Simulation summary

compound & symmetry & system & functional & result & experiment \\
\hline
NaNbO$_3$ (sodium metaniobate) & R3c, No. 161 & - & r2SCAN & formation energy from the elements -2.7 eV atom⁻¹ & NaNbO3 (rhombic, Pbcm): formation enthalpy = -1325 kJ/mol (298 K) \\
Ruddlesden–Popper dipotassium nickel tetrafluoride & - & - & r2SCAN+U fit to orders & magnon bandwidth from energy mapping 49 meV; Curie–Weiss temperature Θ$_{CW}$ from exchange parameters fitted to magnetic orderings -199 K; magnon velocity from energy mapping 21.3 km s⁻¹; MFA antiferromagnetic transition temperature T_N by energy-mapping analysis 192 K & - \\
Tl5Se2Br & I4/mcm & - & r2SCAN & total magnetic moment per atom 0.0 Bohr magnetons per atom & - \\
CaHfN$_2$ & R-3m, No. 166 & - & r2SCAN & formation energy from the elements -1.8 eV atom⁻¹ & - \\
Cs$_2$TeCl$_4$F$_2$ & I4/mmm, No. 139 & - & r2SCAN+rVV10 & mass density 3.66 g/cm^3; signed distance to the hull of all other phases (positive above) 66 meV/atom; cohesive energy E$_c$ 3.16 eV atom⁻¹ & - \\
CuGaI$_4$ & I-4, No. 82 & - & r2SCAN & ε$_∞$ (r2SCAN) 4.87 & - \\
HfMoO$_4$(TeO$_3$) & Cm, No. 8 & non-spin-polarized & r2SCAN & mass density 4.67 g/cm^3; cohesive energy E$_c$ 5.70 eV atom⁻¹ & - \\
MnFe$_2$Ir$_2$Pt & P4/mmm, No. 123 & - & PBE & maximum atomic magnetic moment μ$_{max}$ 2.93 μ_B; spontaneous magnetization 0.00 T; Fermi-level spin polarization magnitude 0.0 %; ferromagnetic stabilization energy relative to the lowest competing magnetic order -117 meV per magnetic atom & - \\
Zr5Nb3Cd3Al3 & Pmm2 & - & r2SCAN & volume 19 Å^3/atom & - \\
BaNi$_2$Sb$_4$ & I4/mmm, No. 139 & - & r2SCAN & total magnetic moment per atom 0.0 Bohr magnetons per atom & - \\
Tl$_2$NiPdF$_6$ & P4/mmm, No. 123 & - & r2SCAN+U & calculated bandgap energy 1.7 eV & - \\
huntite-type yttrium chromium borate & - & - & PBE & total magnetic moment per atom 0.1 Bohr magnetons per atom & - \\